the gas-phase ligand exchange Pt(MeCp)(CH3)3 + AlI3 → Pt(MeCp)(CH3)2I + Al(CH3)I2
functional: ωB97M-V//ωB97X-D3(BJ)
remark: not checked against measurements
reaction enthalpy at 298 K: 10.9 kJ/mol
Gibbs energy of reaction at 100 °C and 1 bar: 6.4 kJ/mol
Gibbs energy of reaction at 200 °C and 1 bar: 4.6 kJ/mol
Gibbs energy of reaction at 300 °C and 1 bar: 2.7 kJ/mol
Gibbs energy of reaction at 400 °C and 1 bar: 0.7 kJ/mol

the gas-phase reaction ZnBr2 + H2S → ZnBr(SH) + HBr
functional: r²SCAN-D4//PBE0-D3(BJ)
remark: not checked against measurements
reaction enthalpy at 298 K: 43.8 kJ/mol

gas-phase reaction HN(CH3)2 → CH3NHCH2 + H
functional: RPBE//PBE0-D3(BJ)
remark: not checked against measurements
reaction enthalpy at 298 K: 354.7 kJ/mol

gas-phase reaction WF6 + cyclo[OSiH2OSiH2OSiH2] → W(OSiH2OSiH2OSiH2F)F5, second reactant: a molecular model of a siloxane ring of three Si; surface modeled: silica
functional: PBE0-D3(BJ)//ωB97X-D3(BJ)
remark: not checked against measurements
reaction enthalpy at 298 K: -69.0 kJ/mol

gas-phase reaction Hf(NEt2)4 + NH3 → Hf(NH2)(NEt2)3 + HNEt2
functional: ωB97M-V//PBE0-D3(BJ)
remark: not checked against measurements
reaction enthalpy at 298 K: 2.5 kJ/mol
Gibbs energy of reaction at 298 K and 1 bar: -10 kJ/mol
Gibbs energy of reaction at 500 K and 1 bar: -21 kJ/mol
Gibbs energy of reaction at 700 K and 1 bar: -32 kJ/mol

gas-phase reaction Hdmpd → dmpd + H, Hdmpd: 2,4-dimethyl-1,3-pentadiene, dmpd: 2,4-dimethylpentadienyl
functional: optB88-vdW//PBE0-D3(BJ)
remark: not checked against measurements
reaction enthalpy at 298 K: 334.5 kJ/mol

gas-phase reaction NCCHO → HCN + CO
functional: RPBE//PBE0-D3(BJ)
remark: not checked against measurements
reaction enthalpy at 298 K: -10.2 kJ/mol

the gas-phase ligand exchange Ir(acac)(CO)2 + BH3 → IrH(CO)2 + BH2OC(CH3)(CHC(CH3)(O)), acac: acetylacetonate
functional: r²SCAN-D4//ωB97X-D3(BJ)
remark: not checked against measurements
reaction enthalpy at 298 K: 12.9 kJ/mol

gas-phase reaction TiCp2Me2 + HF → TiCpMe2F + CpH
functional: r²SCAN-D4//PBE0-D3(BJ)
remark: not checked against measurements
reaction enthalpy at 298 K: -53.7 kJ/mol

gas-phase reaction Al(N(CH3)2)2(MeCp) → AlH(N(CH3)2)(MeCp) + CH3NCH2
functional: RPBE//PBE0-D3(BJ)
remark: not checked against measurements
reaction enthalpy at 298 K: 86.7 kJ/mol

gas-phase reaction PtMe2(cod) + SiH4 → PtHMe(cod) + SiH3Me, cod: 1,5-cyclooctadiene
functional: CCSD(T)//PBE0-D3(BJ)
remark: not checked against measurements
reaction enthalpy at 298 K: -28.7 kJ/mol

gas-phase reaction Hf(CH3O)3Cp + C6H5OH → Hf(OC6H5)(CH3O)3 + CpH, second reactant: a molecular model of a phenolic hydroxyl; surface modeled: an oxidised carbon mask, or a resist
functional: r²SCAN-D4//ωB97X-D3(BJ)
remark: not checked against measurements
reaction enthalpy at 298 K: 1.0 kJ/mol

the gas-phase abstraction Ti(CH3)Cl3 + H → Ti(CH3)Cl2 + HCl
functional: ωB97M-V//ωB97X-D3(BJ)
remark: this method missed its lab check on transition metals' reaction enthalpies
reaction enthalpy at 298 K: -42.8 kJ/mol
Gibbs energy of reaction at 100 °C and 1 bar: -65.3 kJ/mol
Gibbs energy of reaction at 200 °C and 1 bar: -70.5 kJ/mol
Gibbs energy of reaction at 300 °C and 1 bar: -75.2 kJ/mol
Gibbs energy of reaction at 400 °C and 1 bar: -79.6 kJ/mol

protolytic elimination of CH3CHCH2 from Ir(CH2CHCH2)(CO)3 + N2H4 to form Ir(NH2NH)(CO)3 in the gas phase
functional: ωB97M-V//ωB97X-D3(BJ)
remark: this method missed its lab check on transition metals' reaction enthalpies
reaction enthalpy at 298 K: 27.1 kJ/mol
Gibbs energy of reaction at 100 °C and 1 bar: 15.7 kJ/mol
Gibbs energy of reaction at 200 °C and 1 bar: 12.5 kJ/mol
Gibbs energy of reaction at 300 °C and 1 bar: 9.2 kJ/mol
Gibbs energy of reaction at 400 °C and 1 bar: 5.9 kJ/mol

gas-phase reaction AlH2(OSiMe3) → AlH + SiMe3(OH)
functional: ωB97M-V//PBE0-D3(BJ)
remark: not checked against measurements
reaction enthalpy at 298 K: 269.8 kJ/mol
Gibbs energy of reaction at 298 K and 1 bar: 233 kJ/mol
Gibbs energy of reaction at 500 K and 1 bar: 206 kJ/mol
Gibbs energy of reaction at 700 K and 1 bar: 178 kJ/mol

gas-phase reaction Y(acac)3 + H2O → Y(OH)(acac)2 + Hacac, acac: acetylacetonato
functional: ωB97M-V//PBE0-D3(BJ)
remark: not checked against measurements
reaction enthalpy at 298 K: 93.3 kJ/mol
Gibbs energy of reaction at 298 K and 1 bar: 77 kJ/mol
Gibbs energy of reaction at 500 K and 1 bar: 65 kJ/mol
Gibbs energy of reaction at 700 K and 1 bar: 52 kJ/mol

gas-phase reaction Zn(C2H5)F → ZnHF + C2H4
functional: PBE0-D3(BJ)
remark: not checked against measurements
reaction enthalpy at 298 K: 120.1 kJ/mol
reaction entropy at 298 K and 1 bar: 131 J/(mol K)

gas-phase reaction AlH2(OiPr) → AlH + iPrOH
functional: ωB97M(2)//PBE0-D3(BJ)
remark: not checked against measurements
reaction enthalpy at 298 K: 251.1 kJ/mol

gas-phase reaction AlH2I → AlI + H2
functional: r²SCAN-D4//PBE0-D3(BJ)
remark: not checked against measurements
reaction enthalpy at 298 K: 79.2 kJ/mol

the gas-phase reaction GaH2(SH) → GaH + H2S
functional: ωB97M-V//PBE0-D3(BJ)
remark: not checked against measurements
reaction enthalpy at 298 K: 150.4 kJ/mol
Gibbs energy of reaction at 298 K and 1 bar: 112 kJ/mol
Gibbs energy of reaction at 500 K and 1 bar: 87 kJ/mol
Gibbs energy of reaction at 700 K and 1 bar: 62 kJ/mol

gas-phase reaction between SiHCl3 and atomic H yielding SiHCl2 and HCl by abstraction
functional: r²SCAN-D4//ωB97X-D3(BJ)
reaction enthalpy at 298 K: 23.7 kJ/mol

gas-phase reaction Te(OtBu)2 + NH3 → Te(NH2)(OtBu) + tBuOH
functional: r²SCAN-D4//PBE0-D3(BJ)
remark: not checked against measurements
reaction enthalpy at 298 K: 12.4 kJ/mol

the gas-phase ligand exchange RhCl(PF3)2 + Al(CH3)3 → Rh(CH3)(PF3)2 + Al(CH3)2Cl
functional: PW6B95-D3(BJ)//ωB97X-D3(BJ)
remark: not checked against measurements
reaction enthalpy at 298 K: -42.7 kJ/mol

gas-phase reaction MoOBr3 → MoOBr2 + Br
functional: ωB97M-V//PBE0-D3(BJ)
remark: not checked against measurements
reaction enthalpy at 298 K: 244.7 kJ/mol

oxidative addition RhH(CO)3(g) + HI(g) → RhH2I(CO)3(g)
functional: ωB97M-V//ωB97X-D3(BJ)
remark: this method missed its lab check on transition metals' reaction enthalpies; the path may end in a higher isomer of the product
reaction enthalpy at 298 K: -84.6 kJ/mol
Gibbs energy of reaction at 100 °C and 1 bar: -27.4 kJ/mol
Gibbs energy of reaction at 200 °C and 1 bar: -11.4 kJ/mol
Gibbs energy of reaction at 300 °C and 1 bar: 4.5 kJ/mol
Gibbs energy of reaction at 400 °C and 1 bar: 20.5 kJ/mol

the gas-phase reaction SiF3(NMe2) → SiHF3 + MeN=CH2
functional: PBE0-D3(BJ)
remark: not checked against measurements
reaction enthalpy at 298 K: 178.3 kJ/mol
reaction entropy at 298 K and 1 bar: 159 J/(mol K)

the gas-phase ligand exchange BBr3 + Si2H6 → BHBr2 + SiH3SiH2Br
functional: PW6B95-D3(BJ)//ωB97X-D3(BJ)
remark: not checked against measurements
reaction enthalpy at 298 K: -22.7 kJ/mol

gas-phase oxidative addition RhCp(CO) + H2 → RhH2Cp(CO)
functional: ωB97M-V//ωB97X-D3(BJ)
remark: this method missed its lab check on transition metals' reaction enthalpies
reaction enthalpy at 298 K: -154.1 kJ/mol
Gibbs energy of reaction at 100 °C and 1 bar: -105.1 kJ/mol
Gibbs energy of reaction at 200 °C and 1 bar: -91.6 kJ/mol
Gibbs energy of reaction at 300 °C and 1 bar: -77.9 kJ/mol
Gibbs energy of reaction at 400 °C and 1 bar: -64.1 kJ/mol

the gas-phase reaction Ir(allyl)(chd) + NH3 → Ir(NH2)(chd) + propene, chd: 1,3-cyclohexadiene
functional: PBE0-D3(BJ)
remark: not checked against measurements
reaction enthalpy at 298 K: 48.2 kJ/mol
reaction entropy at 298 K and 1 bar: 34 J/(mol K)

exchange reaction SiBr4(g) + AlH(CH3)2(g) → SiHBr3(g) + Al(CH3)2Br(g)
functional: PBE0-D3(BJ)//ωB97X-D3(BJ)
remark: not checked against measurements
reaction enthalpy at 298 K: -91.5 kJ/mol

gas-phase reaction OCHNCO → NCHO + CO
functional: ωB97M(2)//PBE0-D3(BJ)
remark: not checked against measurements
reaction enthalpy at 298 K: 354.1 kJ/mol

gas-phase reaction TaF5 → TaF4 + F
functional: r²SCAN+rVV10//PBE0-D3(BJ)
reaction enthalpy at 298 K: 587.8 kJ/mol